Calculated properties

We ran DFT-PBEsol on a neutral Zn-on-Sn antisite defect in BaSrZn2Sn2 [P-3m1, No. 164] (simulation box of 24 atoms) and found that its density of states within about 0.4 eV of the Fermi energy is 0.424 states/eV per atom.
When MgYScPd3 [I4/mmm, No. 139] is calculated with DFT-PBEsol, the density of states within about 0.4 eV of the Fermi energy is 0.516 states/eV per atom, the Voigt–Reuss–Hill shear modulus is 33.33 GPa, the polycrystalline Young's modulus (Hill) is 90.53 GPa, the max. Γ phonon freq. (computed cell) is 280.7 1/cm, the mixing energy relative to MgSc2Pd3 and MgY2Pd3 in the P4/mmm structure is 18.52 meV atom⁻¹ and the Voigt-Reuss-Hill Poisson ratio ν_VRH is 0.358.